With r2SCAN+rVV10, we obtain for the (100) surface of NbNiSi in P4/nmm (8.8 Å film) a density of states within about 0.2 eV of the Fermi level of 0.884 states/eV per atom.
Calculations on the (110) surface of Ti4Ga5Sn intermetallic in P4/m (4.5 Å film) with HSE06 hybrid DFT yield a density of states within about 0.2 eV of the Fermi level of 0.623 states/eV per atom.